Calculated properties

[HSE06] cubic Rb₂SiCl₆ (Fm-3m): formation energy = -1.62 eV per atom
[HSE06] SnPb4S2Se3 (Imm2): formation energy = -0.54 eV per atom
[PBEsol] Ta4SiC2Sb (P-6m2): formation energy = -0.48 eV per atom
[MACE-MPA-0+D3(BJ) (machine-learned potential)] monoclinic Ga₂Se₃S₂ (Cm): formation energy = -0.40 eV per atom
[PBEsol] orthorhombic Al₅PN₂Sb₂ (Imm2): formation energy = -0.36 eV per atom
[PBEsol] monoclinic RbAuTeSe₂ (C2/c): formation energy = -0.42 eV per atom
[PET-OMAD-S (machine-learned potential)] orthorhombic WMoRu₂ (Cmmm): formation energy = 0.06 eV per atom
[LDA] cubic ScPtRhIn (F-43m): formation energy = -0.88 eV per atom
[PBEsol] Cd4ZnS2Te3 (R3m): formation energy = -0.45 eV per atom
[PBEsol] tetragonal SnSi₄C₅ (I-4): formation energy = -0.04 eV per atom
[PBEsol] monoclinic Cd₂C₃ (C2/m): formation energy = 0.90 eV per atom
[MS-PBEl] monoclinic Ag₄Cd₂Si₂Se₇S (Pm) (remark: doubtful: it includes the strain energy of another functional's geometry): formation energy = -0.33 eV per atom
[PBEsol] rhombohedral RbSrCaO₆I (R3): formation energy = -1.82 eV per atom
[AM05] monoclinic Na₂SbInTe₄ (P2/m) (remark: doubtful: it includes the strain energy of another functional's geometry): formation energy = -0.47 eV per atom
[PBEsol] cubic Ti₄Ir₃PtGe₄ (P-43m): formation energy = -0.70 eV per atom
[r2SCAN] chalcopyrite silver aluminium diselenide: formation energy = -0.74 eV per atom
[PET-OMAD-S (machine-learned potential)] tetragonal PbSi₄C₅ (I-4): formation energy = 0.14 eV per atom
[TM] BaTi2N3 (Immm): formation energy = -1.45 eV per atom
[SOGGA] TiV2Ru (Immm): formation energy = -0.36 eV per atom
[vdW-DF2] tetragonal CuAuMnGeSe₄ (I-4): formation energy = -0.25 eV per atom
[SCAN] tetragonal SrHN (I4mm): formation energy = -0.83 eV per atom
[r2SCAN+rVV10] trigonal Pb₂SiGe₃ (P3m1) (remark: doubtful: it includes the strain energy of another functional's geometry): formation energy = 0.28 eV per atom
[r2SCAN] tetragonal CsNa₂Au₃ (P4/mmm): formation energy = -0.28 eV per atom
[PBEsol] orthorhombic MgCd₃F₈ (Immm): formation energy = -2.47 eV per atom
[HSE06] cubic Ta₅Mo₃ (Im-3m) (remark: doubtful: it includes the strain energy of another functional's geometry): formation energy = -0.12 eV per atom
[revTPSS] Ca2CN2F2 (P-3m1): formation energy = -2.20 eV per atom
[HSE06] tetragonal AuAs (I4/mmm) (remark: doubtful: it includes the strain energy of another functional's geometry): formation energy = 0.13 eV per atom
[PBEsol] trigonal Cs₃ClI₂ (P-3m1): formation energy = -1.81 eV per atom
[LDA] rhombohedral SrLi₄P₂ (R-3m): formation energy = -0.92 eV per atom
[PBEsol] orthorhombic WMoRu₄Ir₂ (Amm2): formation energy = -0.23 eV per atom
[PET-MAD-S 1.6 (machine-learned potential)] orthorhombic HfTiNb₈ (Cmmm): formation energy = 0.03 eV per atom
[SCAN+rVV10] monoclinic Pb₃S₂I₂ (C2/m): formation energy = -0.72 eV per atom